With r2SCAN+rVV10, we obtain for the reaction Si-CH3 + CH3OH → Si-OCH3 + CH4 of one molecule with one Si-CH3 bond in organosilicate glass (SiCOH) with two methyl groups to three Si (modelled as Si27C18O45H54) (at one 1.83 Å bond picked for a low transition state, with the attacked Si bonded to 3 O and 1 C, and the leaving C to 3 H and 1 Si at angles of 111°, 111° and 111° to the bond, in the product) (remark: the glass is a bond-switching model) a distance from the attacked Si to the molecule's O of 1.61 Å.